SnSSe(S-Sn-Se)/ZrS2 on sliding AbC AbC → AbC BcA, SnSSe on top and its atoms listed from the bottom, stacking notation starts at the bottom, capitals mark anions, common in-plane lattice imposed on the layers; r²SCAN+rVV10 (remark: not checked against measurements); layer–layer binding energy Eb in the AbC AbC stacking 16.28 meV/Å^2; barrier for layer sliding away from the AbC AbC registry 22.06 meV per unit cell; area-normalised sliding barrier from the AbC AbC stacking 1.855 meV/Å^2; sliding barrier relative to AbC BcA stacking 7.96 meV per unit cell; peak interlayer shear stress out of AbC AbC stacking 386 MPa
3-layer stack of BN in Ab Bc Ab stacking, anion positions in capital letters, lowest atomic plane first; rev-vdW-DF2 (remark: not checked against measurements; this method probably binds layers somewhat too strongly); interlayer binding energy per interface 20.81 meV/Å^2
bilayer of GaSe-type GaInS2 (S-In-Ga-S from the bottom) on GaSe-type GaInS2 (S-Ga-In-S from the bottom) sliding from AbbA BccB to AbbA CaaC stacking, anion positions in capital letters, lowest atomic plane first; rev-vdW-DF2 (remark: not checked against measurements; this method probably binds layers somewhat too strongly); Eb 16.03 meV/Å^2; interlayer sliding barrier 15.02 meV per unit cell; sliding energy barrier per unit area 1.244 meV/Å^2
SnSSe(S-Sn-Se)/SnSe2 on sliding AbC AbC → AbC BcA, SnSSe on top and its atoms listed from the bottom, stacking notation starts at the bottom, capitals mark anions, common in-plane lattice imposed on the layers; DFT (LDA) (remark: not checked against measurements; the LDA lacks long-range dispersion); layer–layer binding energy Eb in the AbC AbC stacking 13.10 meV/Å^2
ML BN atop polar ML CuBiP2Se6, √7×√7/1×1 supercell, twist angle 19°, polar layer strained to match, its polarization pointing away from BN, which is on its Cu-free side; rev-vdW-DF2 (remark: not checked against measurements; sensitive to the choice of valence shells); Eb 15.40 meV/Å^2; d_int (distance between the layers' facing atomic planes) 3.450 Å
a bilayer of GaSe-type GaInS2 (S-Ga-In-S from the bottom) on HfSe2 sliding from AbC AccA to AbC BaaB stacking, sites lettered from the bottom, anions in capitals, strained to a common lattice; DFT (LDA) (remark: not checked against measurements; the LDA lacks long-range dispersion); interlayer binding energy (in AbC AccA stacking) 10.92 meV/Å²
WSe2 multilayer of 6 layers in AbA CaC AbA CaC AbA BcB order, anion positions in capital letters, lowest atomic plane first; r²SCAN+rVV10 (remark: not checked against measurements); interlayer binding energy per interface 21.92 meV/Å^2
ML MoS2 atop polar ML CuInP2S6, 2×2 on 1×1 unit cells, mismatch taken up by the polar layer, its dipole directed away from MoS2, which is on the side opposite the Cu atoms; rev-vdW-DF2 (remark: not checked against measurements; this method probably binds layers somewhat too strongly); Eb 16.55 meV/Å^2
vertical heterostructure of one SnS2 monolayer on one polar α-In2Se3-type Al2Se3 monolayer, commensurate 1×1/1×1 heterobilayer, strain applied to the polar layer, whose dipole points at SnS2 on its 4-fold coordinated face; optB86b-vdW (remark: not checked against measurements; rough, as the gap is nearly or fully closed; sensitive to the choice of valence shells); Eb 21.33 meV/Å^2; d_int (distance between the layers' facing atomic planes) 3.110 Å
a 4-layer stack of MoSe2 in AbA BcB CaC BcB stacking, sites lettered from the bottom, anions in capitals; optB86b-vdW (remark: not checked against measurements; sensitive to the choice of valence shells); interlayer binding energy per interface 24.98 meV/Å^2
ML ZrSe2 atop polar ML CuBiP2Se6, √3×√3-on-1×1 heterostructure, rotation angle θ = 30°, misfit strain in the polar layer, which is polarized toward the ZrSe2 on its Cu-containing side; r²SCAN+rVV10 (remark: not checked against measurements); Eb 17.33 meV/Å^2; d_int (distance between the layers' facing atomic planes) 3.160 Å; ΔV (vacuum above minus vacuum below) 0.178 V; charge transfer in electrons from the polar layer to ZrSe2 2.66 ×10¹² cm⁻²
AbA–CaC–BcB–CbC–BaB-stacked 5-layer WS2, anion positions in capital letters, lowest atomic plane first; rev-vdW-DF2 (remark: not checked against measurements; this method probably binds layers somewhat too strongly); interlayer binding energy per interface 22.62 meV/Å^2
bilayer of GaSe-type Ga2SSe (S-Ga-Ga-Se from the bottom) on GaS sliding from AbbA BaaB to AbbA CbbC stacking, stacking notation starts at the bottom, capitals mark anions, common in-plane lattice imposed on the layers; DFT (LDA) (remark: not checked against measurements; the LDA lacks long-range dispersion); interlayer binding energy (in AbbA BaaB stacking) 8.49 meV/Å²
4-layer stack of MoSi2N4 in AbBcBbA BcCaCcB CaAbAaC BcCaCcB stacking, anion positions in capital letters, lowest atomic plane first; DFT (LDA) (remark: not checked against measurements; the LDA lacks long-range dispersion); interlayer binding energy per interface 9.08 meV/Å^2
a 5-layer stack of GaSe in AbbA BccB CaaC AbbA BccB stacking, sites lettered from the bottom, anions in capitals; optB86b-vdW (remark: not checked against measurements; sensitive to the choice of valence shells); interlayer binding energy per interface 18.74 meV/Å^2
antiparallel two-layer stack whose upper MgCl2 layer glides over the lower PtSe2 layer from AbC AcB to AbC BaC stacking order, stacking notation starts at the bottom, capitals mark anions, common in-plane lattice imposed on the layers; rev-vdW-DF2 (remark: not checked against measurements; sensitive to the choice of valence shells); interlayer binding energy per area in AbC BaC stacking 13.60 meV/Å^2; sliding barrier out of AbC BaC stacking 12.25 meV per unit cell; areal energy barrier to sliding, leaving the AbC BaC stacking configuration 1.042 meV/Å^2; sliding barrier out of AbC AcB stacking 10.61 meV per unit cell; maximum interlayer shear stress for sliding out of AbC BaC stacking 238 MPa
5-layer stack of MoS2 in AbA BcB CbC BaB AbA stacking, anion positions in capital letters, lowest atomic plane first; rev-vdW-DF2 (remark: not checked against measurements; this method probably binds layers somewhat too strongly); interlayer binding energy per interface 22.72 meV/Å^2